DFT results

Li2MgPb3 [P-3m1] / r²SCAN / smallest eigenvalue of the plasma frequency tensor 8.60 eV / total solar absorptance of a smooth, flat surface 10 % / plasmonic FOM (−Re ε/Im ε) at 633 nm 6.59 / R(633 nm) 94 % / T_vis (daylight, 10 nm thick film) 45 % / reflectance difference between polarizations at 633 nm 0 points
HfTe [P-6m2] / r²SCAN / D_calc 10.84 g/cm3 / decomposition energy (negative if stable) 42 meV per atom / E_coh 5.08 eV/atom / DOS at EF 0.09 per eV per atom